With hybrid DFT (HSE06), we obtain for Fe substituting for Ga in chalcopyrite AgGaS2 in I-42d (1 in 8) a calculated max. energy gap near E_F of 1.814 eV, a calculated E_LUMO − E_HOMO of 1.814 eV, a net spin magnetisation per cell of 5 μ_B and a maximum spin magnetic moment on a single atom of 3.877 μ_B. In experiments on undoped AgGaS2 (chalcopyrite, I-42d), the band gap is 2.55 eV.